## CoZnTe2 in R3m, rhombohedral
MACE-MPA-0 (machine-learned potential) results
volume: 26.6 Å³/atom

## Zn3S2Se in P21, As substituting for S (site 1 of 2), 1 in 8
LDA results
remark: doubtful
total spin magnetic moment of the cell: 0.156 Bohr magnetons
maximum atom-resolved spin moment: 0.033 Bohr magnetons